First-principles data

We ran transition-state theory on rev-vdW-DF2//r2SCAN+rVV10 on the reaction C3H7Cl2OSi* + H* → C3H8Cl2OSi at a full inhibitor layer of trichloro(propyl)silane (bound by Si(nPr)Cl3 + H* → SiC3H7Cl2* + HCl; 2.7 per nm²) on amorphous Al2O3 with 7.2 OH per nm² (1.11 nm² cell) (remark: r2SCAN+rVV10 missed its lab check on layers' densities and losses; one patch of a glass that a learned potential made; the slab has a lower form) and found that its Arrhenius parameter Ea for the forward rate constant at 250 °C is 0.58 eV, its decadic logarithm of the rate constant for the forward step in s⁻¹ at 250 °C is 6.8, its log10 of the reverse rate constant in s⁻¹ at 250 °C is 12.8, its Arrhenius desorption energy E_des of the gaseous product, T = 250 °C is 0.82 eV and its 250 °C desorption rate constant of the gaseous product, as log10(k/s⁻¹) is 10.5.